HfZnCu2S4 (I-4, tetragonal), +1% [110] uniaxial strain; PBEsol; energy relative to the unstrained cell 0.324 meV/atom; uniaxial stress, positive in tension 0.588 GPa